Simulation summary

Compound & Symmetry & System & Functional & Remark & Result & measured \\
\hline
uranium iridium silicide (U₂Ir₃Si) & P6₃/mmc & - & DFT (r2SCAN) & - & mass density 17.54 g/cm^3; cohesive energy Ec 7.04 eV/atom; N(EF) 0.827 per eV per atom & - \\
barium aluminum telluride (Ba₂Al₂Te₅) & Pc & - & DFT (r2SCAN) & - & formation energy -1.3 eV/atom & - \\
MgBO₂F & Cmc2₁ & - & DFT (r2SCAN) & - & volume per atom 11 A^3/atom & - \\
hafnium molybdenum oxide (HfMoO₅) & P2₁/c & spin polarization neglected & r2SCAN+rVV10 & - & formation energy -2.8 eV/atom & - \\
Fr3KPt2BiSb3 & P21/m & - & G0W0 with spin-orbit coupling & - & theoretical bandgap 1.1 eV & - \\
strontium tantalum oxide (Sr₃TaO₅) & P4/mbm & - & DFT (r2SCAN) & - & mass density 6.28 g/cm^3; energy relative to competing phases 104 meV/atom; cohesive energy Ec 6.07 eV/atom; N(EF) 0.18 per eV per atom & - \\
NiFe2SiO6 & P-1 & - & r2SCAN+U & - & largest site-resolved magnetic moment 3.91 μ_B; min(E_non-FM) − EFM -131 meV per magnetic atom & - \\
Ni-In-Bi compound Ni₃In₂Bi₅ & C2/m & - & DFT (r2SCAN) & - & formation energy -0.1 eV/atom & - \\
scandium titanium osmium oxide (ScTiOsO₆) & P312 & - & r2SCAN+U & - & spin-spiral energy gain over the lowest collinear state 2.3 meV per magnetic atom; magnitude of the spin-spiral wave vector q 571 ° per nm; modulation period of the spiral spin structure 6 Å; departure from collinearity between the closest mutually rotated neighbouring moments in the spiral 36 deg & - \\
Fe₄PbPoO₉ & Pmc2₁ & - & DFT (r2SCAN) & - & largest site-resolved magnetic moment 3.76 μ_B; magnetisation μ0M 0.00 T; min(E_non-FM) − EFM -271 meV per magnetic atom & - \\
chromium boride (Cr₅B₂) & Pmmn & - & DFT (r2SCAN) & - & formation energy -0.2 eV/atom & - \\
YHf3N5 & Cm & - & DFT (r2SCAN) & - & theoretical minimum direct band gap 2.76 eV & - \\
titanium manganese carbide (Ti₅Mn₃C) & P4/mmm & - & DFT (r2SCAN) & - & B0 126 GPa & - \\
LaCoInO5 & Pmmm & - & r2SCAN+U & the magnetic order is undecided & magnetic moment per atom 0.0 μB/atom & - \\
FeVO3 & Pna21 & - & r2SCAN+U & - & formation energy -2.1 eV/atom & - \\
CoCaTeO₅ & C2/c & - & r2SCAN+U & the crystal is unstable & ΔE for O₂ release 1.90 eV per molecule & - \\
Zr₂Te₃F₂ & P2₁ & - & r2SCAN+rVV10 & - & formation energy -2.1 eV/atom & - \\
Hf-Ti-Co-Pd compound Hf₂Ti₃Co₂Pd₁₃ & P4/mmm & - & DFT (r2SCAN) & the magnetic order is undecided & largest site-resolved magnetic moment 1.36 μ_B; magnetisation μ0M 0.05 T; Fermi-level spin polarization magnitude 66 % & - \\
magnesium scandium zirconium oxide (MgSc₂ZrO₆) & R3 & - & DFT (r2SCAN) & - & mass density 4.31 g/cm^3; energy relative to competing phases 49 meV/atom; cohesive energy Ec 6.85 eV/atom & - \\
defect stannite zinc selenogallate & - & - & r2SCAN+rVV10 & - & mass density 5.24 g/cm^3; energy relative to competing phases 7 meV/atom; cohesive energy Ec 3.40 eV/atom & ZnGa2Se4 (defect chalcopyrite, I-4): density = 5.21 g/cm³ (structure type marked uncertain) \\
AgLiGeO₂ & P1 & - & DFT (r2SCAN) & - & formation energy -1.5 eV/atom & - \\
potassium sodium titanium fluoride (KNaTiF₆) & P312 & - & DFT (r2SCAN) & - & magnetic moment per atom 0.0 μB/atom & - \\
chalcopyrite BeSiAs₂ & I4̄2d & (116) face & r2SCAN+rVV10 & - & surface energy γ 1.3 J/m2 & - \\
OsSb2O7 & P21/c & - & r2SCAN+rVV10 & - & volume per atom 11 A^3/atom & - \\